Simulation summary

[r²SCAN+SOC] ScPt₂Zn (space group P6₃/mmc, hexagonal), (112̄0) slab, 10.6 Å thick film: electronic DOS in a window of about ±0.2 eV centered on the Fermi energy = 0.465 states/eV per atom
[Stillinger-Weber (force field)] Hg2Zn3S2Te3 (space group Imm2) (remark: without LO-TO splitting): highest phonon wavenumber at q = 0 (without LO–TO splitting) = 415 1/cm
[PBEsol] ordered In₀.₁₂₅Ga₀.₈₇₅As₀.₂₅Sb₀.₇₅ (space group P1, triclinic), neutral vacancy on the As sublattice (next to 2 Ga and 2 In), vs. pure elements, 32 atoms/cell: formation enthalpy = 2.21 eV
[PBEsol] CaMg₅Sn₆, film with its surfaces parallel to the (010) planes, t_film ≈ 14 Å, surface ∥ parent {110}_tet, Zn replacing the outermost Mg: electron work function = 4.20 eV
[r²SCAN] cubic perovskite BaMoO3 (space group Pm-3m), Na substituting for Ba, 12.5% Na: lattice parameter a = 4.019 Å, average of the 12 shortest interatomic distances from the doping site = 2.827 Å, change in cell volume per atom = -1.453 %
[LDA] AlAsSiS, Ga on the Al site in a sheet, on 1 of 12 sublattice sites (remark: doubtful): E_vac − E_CBM = 3.95 eV
[HSE06] HfRhPdSn (space group F4̄3m, cubic), neutral vacancy on the Pd sublattice, vs. pure elements, 32 atoms/cell (remark: doubtful: it includes the strain energy of another functional's geometry): formation enthalpy = 1.05 eV
[PBEsol] LaYAgZn (space group P4mm, tetragonal), Zr on the Y site, on 1 of 8 sublattice sites: substitution energy E_sub = 0.66 eV